At the B2GP-PLYP-D3(BJ)//ωB97X-D3(BJ) level, the gas-phase dissociative ionization e⁻ + Cu(acac)(PH3) → Cu(acac)⁺ + PH3 + 2 e⁻ (acac: acetylacetonato) (remark: not checked against measurements; the double hybrid and the other functionals disagree) shows a thermochemical threshold energy at 0 K of 9.91 eV. According to hybrid DFT (HSE06), interstitial O in loosely packed, low-density amorphous InGaZnO₄ (5.24 g/cm³) (where at net charge 0 the defect is a peroxide dumbbell, its two O ends bound to In at 2.15/2.43 Å and 2.15/2.23 Å respectively) (remark: a learned potential made the glass; not checked against measurements, and a related check on crystals missed; a single hole may be bound too weakly; one site in one model; includes a lasting rearrangement of the glass) has an effective correlation energy U of -0.90 eV. According to B2GP-PLYP-D3(BJ)//ωB97X-D3(BJ), the gas-phase dissociation Hacnac → CH3NHC(CH3)CHCO + CH3 (parent molecule: 4-methylamino-3-penten-2-one) (remark: not checked against measurements) has a bond dissociation energy at 0 K of 3.57 eV. According to rev-vdW-DF2//r2SCAN+rVV10, the etch step *RuF4 + *F → RuF5(g) (the Ru is an adatom, and takes F from the terrace) on Ru(0001) with 4.0×10¹⁴ cm⁻² F adsorbed on the terrace (lateral cell area of 1.01 nm²) (remark: not checked against measurements; its electronic state is in doubt) has an activation barrier (from the start of the path) of 0.46 eV and a reverse barrier (from the adsorbed products) of 0.21 eV. According to harmonic transition-state theory on optB88-vdW//rev-vdW-DF2, O atom transfer from adsorbed WOF₃ to the Si-terminated (112) surface of tetragonal WSi₂, leaving WF₃* (remark: the same calculation in rev-vdW-DF2 missed its lab check on barriers; the surface itself rearranges; a much lower path may exist) has a log10 of the backward rate constant in s⁻¹ (300 °C, per site at unit coverages) of 7.1. According to rev-vdW-DF2, W(CO) on W(110) (remark: this method missed its lab check) has a formation energy (against W(s), CH4(g), H2O(g) and H2(g)) of 1.95 eV. According to r2SCAN+rVV10, Sr- and W-codoped o-ZrO₂ (Pca2₁), Sr at 3.12% and W at 3.12% of the cation sublattice (zero stress, one Zr₃₀SrWO₆₄ special quasirandom structure (SQS)) has an effective coordination number of O of 3.3 and a mean bond length of O of 2.135 Å. At the DFT (r2SCAN) level, Co on Ir's site in IrAl (space group Pm-3m) shows a relaxation volume (216-site supercell) of -3.2 Å³, a distance from the defect atom to the nearest Al atom of 2.53 Å, a Bader charge of the Co defect atom of -0.97 e and a local magnetic moment of the Co defect atom along the cell's of 1.42 μB. At the scalar-relativistic r2SCAN level, an isolated pair of neutral Ne and Cr atoms (lowest electronic state found) shows a highest occupied orbital energy (1.5 Å apart) of -3.53 eV, a highest occupied orbital energy (1.6 Å apart) of -2.53 eV, a highest occupied orbital energy (1.8 Å apart) of -2.92 eV, a highest occupied orbital energy (2 Å apart) of -3.23 eV, a highest occupied orbital energy (2.2 Å apart) of -3.45 eV and a highest occupied orbital energy (2.4 Å apart) of -3.59 eV. According to rev-vdW-DF2, the band of the antisymmetric deformation of CH3 bonded to C (2 modes per cell) at the reacting site after the step O-H* + Si(nPr)Cl3 → O-Si(nPr)Cl2* + HCl on a-SiO₂ terminated by OH at an areal density of 4.1 nm⁻² (lateral cell size 1.5 nm²) (remark: such values missed their lab check in r2SCAN+rVV10; one small patch, and a learned potential made the glass; the product may have lower forms) has a harmonic wavenumber (intensity-weighted mean) of 1447 cm-1. According to optB88-vdW//rev-vdW-DF2, the fragmentation of adsorbed SiH₂Cl₂ into adsorbed SiH₂Cl and one chlorine adatom on the Si-terminated (111) face of C54 TiSi₂ precovered with titanium at an areal density of 17.6 atoms/nm² (simulation cell of 1.36 nm² in the surface plane) (remark: the same calculation in rev-vdW-DF2 missed its lab check on clean surfaces' barriers; the program warned about an electronic state; no saddle, as the path falls straight to the products; a reactant or product has no intact minimum; further bonds break past the saddle) has an energy of the proposed path's top relative to the gas-phase reactant of -0.64 eV. According to ωB97M-V/SMD//B3LYP-D4, the wet-etch reaction in which aqueous OH⁻ cleaves the P-O bond of PO(OH)₂-OPO(OH)₂ (a molecular model of phosphosilicate glass) (1 M etchant, +3 explicit H2O, dissociative route) (remark: this method missed its lab check) has an electronic energy of the reactant complex relative to the separated reactants of -203.2 kJ/mol, an electronic energy of the intermediate relative to the separated reactants (with the bond broken and nothing in its place) of -78.4 kJ/mol and an electronic energy of the product complex relative to the separated reactants of -227.4 kJ/mol. At the transition-state theory on r2SCAN+rVV10 level, the reaction O-H* + MoO2Cl2 → O-MoO2Cl* + HCl at a full inhibitor layer of trimethoxy(propyl)silane (bound by Si(nPr)(OMe)3 + H* → SiC5H13O2* + CH4O; 1.8 per nm²) on O-terminated TiN(111) with 1 ML O on the sites of the next N layer and H on 1/3 of the O atoms (1.62 nm² surface unit cell, gas-phase pressure of 10 Pa) (remark: not checked against measurements; from a constrained structure, not a true saddle; other bonds change too; the products lie above the transition state; with estimated vibrations) shows a log10 of the reaction probability per collision (400 °C) of -0.7. At the DD-PBE0 level, O interstitial defect in amorphous In₂O₃ (at a site where it rests at charge 0 as a peroxide ion, with O bonded to In at 2.24 Å, In at 2.37 Å, In at 2.47 Å, and O bonded to In at 2.28 Å, In at 2.29 Å, In at 2.31 Å) (remark: a learned potential made the glass; not checked against measurements, and a related check on crystals missed; a single hole may be bound too weakly; one site in one model) shows a transition level below conduction band (0/-1) of 0.37 eV, a transition level below conduction band (-1/-2) of 1.00 eV, a transition level above valence band (0/-1) of 2.38 eV and a transition level above valence band (-1/-2) of 1.75 eV. At the PBEsol ΔSCF on r2SCAN geometries level, selenium at the oxygen position in monoclinic HfO₂ (space group #14) (charge +2, on the O site with 3 Hf at 2.04 to 2.14 Å, atom: Hf with 6 O at 2.03 to 2.22 Å and 1 Se at 2.63 Å, 2.3 Å from the defect) (remark: such values missed their lab check, which had only other elements; the frozen core may make Hf's shifts 10 to 20% too large) shows a core-level Hf 4f binding-energy shift (relative to the perfect crystal) of 0.33 eV. At the PBE0-D3(BJ) level, gaseous AlMeCl2(OMe2) shows a Al-C distance (centre to ligand) of 1.941 Å, a Al-Cl distance (centre to ligand) of 2.138 Å, a Al-O distance (centre to ligand) of 1.944 Å, an intrinsic atomic orbital charge on the central Al of 1.03 e and a Bader charge on the central Al of 2.41 e.